Calculated properties

Calculations on an O atom (in HO4Ru; bonded to H and Ru; accepting an H bond from O) of reacted RuO4 (turned into HO4Ru (with H from the slab, on Ge)) on Ge(100)-2×1 surface saturated with H–Ge–Ge–OH dimers, all oriented the same way within a row (coverage 0.78 per nm²) with r²SCAN on r²SCAN+rVV10 geometries (remark: other products may be lower) yield an atoms-in-molecules (AIM) charge on O in the ground state of -1.11 e, a Q$_{Bader}$ of O (final state, incl. core-hole charge) of -0.74 e and an adsorbate Bader electron gain in the core-hole state (overstates charge transfer) of 0.27. Calculations on the Al-F pair (AlGe–FO) in α-quartz GeO$_{2}$ (space group P3$_{1}$21, No. 152) (charge -1, spin 1/2, about C1 symmetry, nucleus: Al with 3 O at 1.72 to 1.74 Å and 1 F at 1.73 Å, part of the defect, 3.28 Å from the atom with the most spin) with hybrid DFT (HSE06) (remark: this charge is never the stable one; the isotropic part lacks core polarization) yield a principal ²⁷Al hyperfine coupling of smallest magnitude of 0.10 MHz, an intermediate-magnitude principal component of A(²⁷Al) of -0.38 MHz and a largest-magnitude principal component of A(²⁷Al) of 1.81 MHz. Calculations on gaseous GeH4 (name: germane) with binary-encounter-Bethe (BEB) theory on G0W0 levels//ωB97X-D3(BJ) (remark: not checked against measurements) yield an electron energy at the ionization cross section maximum of 58 eV. With rev-vdW-DF2, we obtain for an ordered monolayer of the silanetriol C7H10O3Si (O-H* + R-Si(OH)3 → O-Si(OH)2R* + H2O, R = benzyl) on 4H-SiC(0001):OH, with a 1:1 ratio of OH to top-layer Si atoms (remark: this kind of calculation missed its lab check; on the hexagonally stacked one of this polytype's two terraces; the silanes aren't cross-linked) a SAM packing density with the lowest energy per adsorbate (3.49 vs 4.07 vs 4.88) of 3.49 molecules/nm². Calculations on a Ga atom (bonded to 5 O; 3.03 Å from the defect) at interstitial H (charge +1; as a hydroxyl; nearest metals Ga at 2.4 Å, Ga at 2.5 Å, Ga at 2.8 Å, Ga at 3.0 Å and Ga at 3.1 Å) in Ga$_{2}$O$_{3}$ in the amorphous phase with DFT (r2SCAN) (remark: such values missed their lab check; a learned potential made the glass; includes a lasting rearrangement of the glass) yield a C_Q (e²qQ/h) of ⁷¹Ga of -18.5 MHz and an EFG asymmetry parameter η of 0.14. With HSE06 on r²SCAN geometries, we obtain for an O atom (neighbours Ga at 1.85 Å (which has 4 O), Ga at 1.90 Å (3 O), In at 2.14 Å (6 O); 2.48 Å from the defect) at an O vacancy with one H 2.3 Å away (charge 0; as H on metal; the missing O was bonded to 1 In and 2 Ga; the metals nearest to the vacant site are Ga at 1.7 Å, Ga at 2.0 Å, In at 2.2 Å, Zn at 3.1 Å and Ga at 3.2 Å) in amorphous oxide with a metal composition of In:Ga:Zn = 1:4:1 (remark: not checked against measurements; a learned potential made the glass; this form is never the stable one in HSE06) an isotropic ¹⁷O hyperfine constant a$_{iso}$ of -30.1 MHz, a smallest-magnitude principal value of the ¹⁷O hyperfine tensor of -22.0 MHz, a ¹⁷O hyperfine principal value (intermediate in magnitude) of -22.1 MHz and a ¹⁷O hyperfine tensor eigenvalue of greatest magnitude of -46.4 MHz. With transition-state theory on RPBE with r²SCAN+rVV10's prefactor, we obtain for an isolated Cu adatom on Pt(111) covered with 0.25 ML of O (remark: not checked against measurements; the added element's arrangement is assumed) a surface-diffusion hop rate per path, lowest-barrier direction, 25 °C of 1.1e+08 s⁻¹, a surface-diffusion hop rate per path, lowest-barrier direction, 100 °C of 8.1e+08 s⁻¹, a surface-diffusion hop rate per path, lowest-barrier direction, 250 °C of 8.2e+09 s⁻¹ and a surface-diffusion hop rate per path, lowest-barrier direction, 400 °C of 3e+10 s⁻¹. Calculations on the ligand transfer F* + SiCl3(CH3) → Cl* + SiFCl2(CH3), which hands Cl to a top Al atom (originally bonded to 5 F) on α-AlF3(01-12) at its fivefold site (1.92 nm² cell) with r²SCAN+rVV10 (remark: not checked against measurements) yield an energy of adsorption before the reaction step (negative if bound) of -0.86 eV and an energy of the adsorbed products relative to the separated reactants, before desorption of -0.81 eV. With RPBE on r²SCAN geometries, we obtain for Bi on Hf's site in HfN (space group Fm-3m) (remark: not checked against measurements) a solution energy of Bi relative to bulk Bi and bulk Hf of 7.29 eV. With r²SCAN ΔSCF, we obtain for the La-Si pair (LaZr–SiHf) in HfZrO$_{4}$ (space group Pc, No. 7) (polar orthorhombic phase, Hf and Zr in alternate (001) planes, charge -1, atom: O with 1 Si at 1.65 Å, 1 Zr at 2.19 Å and 1 La at 2.40 Å, 1.7 Å from the defect) (remark: such values missed their lab check) an O 1s core-level shift relative to the same site in the perfect crystal of 0.40 eV, an O 1s core-level shift with respect to the site-averaged pristine bulk value of 0.18 eV, an initial-state O 1s binding-energy shift with respect to the corresponding site in the pristine crystal of -0.04 eV and a final-state term of the O 1s CLS (referenced to the equivalent site in the defect-free bulk) of 0.44 eV. Calculations on a Si atom (bonded to 2 N and 2 C) of intact adsorbed SiMe2(NMe2)2 on clean (111) facet of bixbyite-structured In$_{2}$O$_{3}$ (coverage 0.56 per nm²) with r²SCAN ΔSCF on r²SCAN+rVV10 geometries (remark: its lab check passed, but had no case like this) yield a Si 2p3/2 binding energy (referenced to the vacuum level of the adsorbate-free surface, calibrated to one measured line) of 107.08 eV. Calculations on polar orthorhombic (Pca21) Hf0.5Zr0.5O2 with Mg on 3.12% of the cation sites, compensating vacancies on 1.56% of the O sites and uncompensated vacancies on 1.56% of the O sites (stress-free, one quasi-random Zr16Hf15MgO62 cell, single domain, axis 1 the long one and 3 along the polarization as counted from fluorite) with DFT (PBEsol) (remark: not checked against measurements) yield an elastic constant C$_{11}$ of 345 GPa, an elastic constant C$_{22}$ of 373 GPa, an elastic constant C$_{33}$ of 367 GPa, an elastic constant C$_{23}$ of 124 GPa, an elastic constant C$_{13}$ of 108 GPa and an elastic constant C$_{12}$ of 137 GPa. Calculations on the InF$_{2}$(H$_{2}$O)-OIn(OH)$_{2}$(H$_{2}$O) cluster model of In$_{2}$O$_{3}$ at the fourth transition state of its aqueous In-O bond cleavage by HF$_{2}$⁻ (3 further explicit waters, etchant at 1 mol/L, a path on which the metal first binds the new group; at this point: In-O breaks) with ωB97M-V/SMD//B3LYP-D4 yield a Wiberg bond order between the central In and the leaving O of 0.07, a partial charge on the central In from IAO population analysis of 1.65 e and an intrinsic atomic orbital (IAO) charge of the departing oxygen of -0.73 e. Calculations on Co on Si's site in NiSi2 (space group Fm-3m) with PBEsol on r²SCAN geometries (remark: not checked against measurements) yield a solution energy of Co relative to bulk Co and bulk Si of -0.22 eV. With PBEsol on rescaled r²SCAN geometries, we obtain for Ar trapped at a vacancy of Si in CoSi2 (space group Fm-3m) (Ar next to 4 Co and 6 Si, including the vacancy's formation, Ar taken from Ar gas, removed Si referred to the pure element) (remark: not checked against measurements) a solution energy E$_{sol}$ excluding zero-point energy of 7.35 eV and an E$_{sol}$ incl. r2SCAN ZPE of 7.39 eV. Calculations on a surface Mo atom (bonded to H and 10 Mo, and to Si of the adsorbate; 0.1 Å above the adsorbate-free surface's top heavy atom; one of 2 alike) beside reacted SiH3(NEt2) (split into C4H11NSi (on Mo) and 2 × H (on Mo)) on pristine molybdenum (110) substrate (coverage 0.89 per nm²) with r²SCAN ΔSCF on r²SCAN+rVV10 geometries (remark: its lab check passed, but had no case like this; other products may be lower) yield a Mo 3d5/2 BE (vs. E$_{F}$, one-point calibration to experiment) of 227.66 eV, a binding energy offset of the molybdenum 3d5/2 photoemission peak from the substrate's own peak of -0.24 eV, an initial-state component of the Mo 3d5/2 binding energy shift with respect to the substrate line of -0.22 eV and a Mo 3d5/2 core-level shift from the substrate line (final-state part only) of -0.02 eV. Calculations on an O atom (bonded to 1 In, 1 Ga and 2 Zn; to 1 Ga and 2 Zn without the defect; 2.96 Å from the defect) at an O vacancy with one H 2.2 Å away (charge -1; as H on metal; the missing O was bonded to 1 In and 3 Zn; the metals nearest to the vacant site are Zn at 1.5 Å, In at 1.9 Å, Zn at 2.4 Å, Zn at 2.5 Å and Zn at 3.7 Å) in amorphous oxide with a metal composition of In:Ga:Zn = 2:1:2 with LAK on r²SCAN geometries (remark: such values missed their lab check; a learned potential made the glass; metals trap two of the electrons, and in HSE06 such forms are almost never as stable as charge +1) yield a NQCC C_Q for ¹⁷O of -2.03 MHz. With DFT (r2SCAN), we obtain for Nb substituting for Ta (NbTa) in hexagonal TaSi$_{2}$ (space group P6$_{2}$22, No. 180) (rich limits set by the pure elements or spontaneous vacancies, ignoring other compounds) (remark: not checked against measurements) a dissolution energy of Nb from bulk Nb (Ta-rich) of -0.24 eV and a dissolution energy of Nb from bulk Nb (Si-rich) of -1.62 eV. Calculations on Y substituting for B (YB) in zinc-blende BP (space group F$\bar{4}$3m, No. 216) (charge +2, Y relaxed off the site, no free-carrier scattering, 1e20 defects/cm³, 300 K, relaxation-time approximation) with r²SCAN + T-matrix and Boltzmann transport (remark: this method missed its lab check on dopants that give free carriers; rough, as its electronic state depends on the k-points; rough, as an atom is too loosely held to be harmonic; sensitive to a small gap between the defect's levels; its structure depends on the supercell's size) yield a vibrational frequency below which modes carry 50% of the phonon heat flux of 5.5 THz and a cutoff phonon mean free path for 50% accumulation of κ$_{lat}$ of 74 nm. With HISS, we obtain for the Zn-Co pair (Zn$_\text{Si}$–Co$_\text{i}$) in diamond cubic Si (net spin 0 μB at charge +1 and 1 μB at charge 0) (remark: may be a broken-symmetry spin state; the spin is unsure; from an extrapolated curve; such barriers missed their lab check, and real ones can be far lower) a classical electron capture barrier at charge +1 from the configuration coordinate diagram of 1.52 eV and a classical h⁺ capture barrier (CCD curve crossing, q$_{initial}$ = 0) of 0.01 eV. With HSE06 ΔSCF on r²SCAN geometries, we obtain for an O atom (neighbours Ga at 1.86 Å (which has 4 O), Ga at 1.91 Å (4 O), Ga at 1.94 Å (4 O); 2.72 Å from the defect) at an O vacancy with one H 3.0 Å away (charge -1; as H on metal; the missing O was bonded to 3 Ga; the metals nearest to the vacant site are Ga at 1.4 Å, Ga at 1.7 Å, Ga at 2.2 Å, Ga at 3.5 Å and Ga at 3.5 Å) in amorphous In-Ga oxide (In:Ga = 1:5) (remark: not checked against measurements; a learned potential made the glass; metals trap two of the electrons, and in HSE06 such forms are almost never as stable as charge +1; includes a lasting rearrangement of the glass; without the cell's charged background, about 0.2 eV higher per unit of positive charge) a core-electron binding energy shift ΔCEBE of O 1s from the O mean in the defect-free film of 0.99 eV. Calculations on the reaction GaI* + F* + SiI4(g) → GaI2* + SiFI3(g) at the added Ga atom (originally bonded to 6 F) on GaF$_{3}$ (01$\bar{1}$2) with one GaF$_{3}$ unit added (2.01 nm² cell) with ωB97M-V//r²SCAN+rVV10 (remark: not checked against measurements) yield a reaction energy of ligand uptake of -0.92 eV. With DFT (r2SCAN), we obtain for oxygen vacancy in amorphous In–Si–O (In:Si = 14:1) (remark: a learned potential made the glass; probably too shallow; leaves out levels buried in the valence band; some of its traps are shallow in r2SCAN, and may ionise in a larger cell) a σ$_{sites}$ of the occupied KS defect level, charge 0 of 0.33 eV. Calculations on Ge on Si's site near the interface of Si4O5N2 on Si(001) (1.4 Å into the amorphous Si4O5N2 from interface 2, at a site bonded to 1 N + 3 O, Fermi level at the VBM of Si, against Ge and Si) with HISS (remark: one site in one model; not checked against measurements) yield a defect formation energy E$_{f}$ for q = 0 of 3.50 eV. Calculations on N migration at W(100) (toward the bulk) (1.2 N atoms/nm², from its most stable site on the surface to that up to 2.15 Å deep) with BEEF-vdW on rescaled rev-vdW-DF2 geometries (remark: the same calculation in rev-vdW-DF2 missed its lab check) yield a ZPE-uncorrected overall barrier of 4.57 eV. Calculations on the reaction La* + Hacnac(g) → La(acnac)* + H* (on O) (acnac = 4-iminopent-2-en-2-olate) at a top La atom (originally bonded to 6 O) on adsorbate-free hexagonal La$_{2}$O$_{3}$(0001) surface (1.20 nm² cell) with HSE06-D3(BJ)//r²SCAN+rVV10 (remark: not checked against measurements) yield a reaction energy of ligand uptake of -1.67 eV. Calculations on Si$_{3}$Ge (P-4m2) doped with lead to 7.5×10²⁰ cm⁻³ (6.25% of the germanium sites) (ordered alloy, periodic array of neutral dopants, at the undoped r2SCAN lattice, no spin-orbit coupling) with LAK on r²SCAN geometries (remark: not checked against measurements) yield a doped-to-undoped conduction band velocity ratio at the filling level for one electron per dopant, corrected for supercell band folding of 1, an unfolded CB spectral weight at E$_{F}$ assuming 1 e⁻ per dopant of 98 %, a Pb-projected weight of the conduction band at the E$_{F}$ expected for one electron per dopant of 2.2 % and a fraction of the conduction band on the replaced host atom prior to doping, at the filling level for one electron per dopant of 1.6 %. Calculations on N$_{2}$O* → N$_{2}$* + O* on Rh(111) at a MeCp precoverage of 1.9 nm⁻² (1.57 nm² cell) with optB88-vdW//rev-vdW-DF2 (remark: not checked against measurements) yield a reaction energy E$_{rxn}$, non-interacting separate adsorbates of -2.33 eV. With optB88-vdW on rev-vdW-DF2 geometries, we obtain for an ordered monolayer of the thiol C11H22S (R-SH → RS* + ½ H2, R = undec-10-enyl) on clean RuAl(110) (3.99 molecules per nm², 1 per cell) (remark: this kind of calculation missed its lab check; r2SCAN+rVV10's magnetism here may be an artefact; such changes were mostly too negative; noisy by about 0.05 eV) a Φ$_{coated}$ − Φ$_{uncoated}$ of -0.91 eV. Calculations on gaseous PtBr3 (name: platinum tribromide) with G0W0@ωB97X-D3(BJ)//ωB97X-D3(BJ) (remark: not checked against measurements) yield a vertical ionization energy from occupied level 1 (counted from the HOMO, degenerate levels as one) of 9.7 eV, a vertical ionization energy from occupied level 2 (counted from the HOMO, degenerate levels as one) of 10.0 eV, a vertical ionization energy from occupied level 3 (counted from the HOMO, degenerate levels as one) of 10.0 eV, a vertical ionization energy from occupied level 4 (counted from the HOMO, degenerate levels as one) of 10.2 eV, a vertical ionization energy from occupied level 5 (counted from the HOMO, degenerate levels as one) of 10.2 eV and a vertical ionization energy from occupied level 6 (counted from the HOMO, degenerate levels as one) of 10.3 eV. With PBEsol on HSE06 geometries, we obtain for the B-B pair (BAl–BAl) in wurtzite AlN (space group P6$_{3}$mc, No. 186) (charge -1, spin 1/2, about C1 symmetry, nucleus: N with 1 B at 1.58 Å and 3 Al at 1.91 to 1.92 Å, 1.58 Å from the atom with the most spin) (remark: this charge is never the stable one) a ¹⁴N isotropic hyperfine coupling constant of 13.3 MHz, a ¹⁴N anisotropic hyperfine constant b (A∥ = a + 2b) of 1.86 MHz, a C$_{Q}$(¹⁴N) of 1.34 MHz and an integrated spin magnetization in the atom's Voronoi volume of 0.047 electrons. Calculations on the reaction O-InMe2* + OH → O-InMe(OH)* + Me (ligand's substitution by a radical; following O-H* + InMe3 → O-InMe2* + CH4; the grafted In is bonded to one O and one OH of the surface) on hydroxylated α-cristobalite SiO$_{2}$(101) (single silanols, 4.9 OH/nm²) (1.63 nm² cell) with r²SCAN+rVV10 (remark: not checked against measurements; no saddle was found; the barrier from the intact adsorbed state is unknown) yield a barrier height relative to the starting point of the path of 0.00 eV and an overall barrier for reaction and desorption, taken as the largest uphill energy difference from any earlier to any later state of 0.31 eV.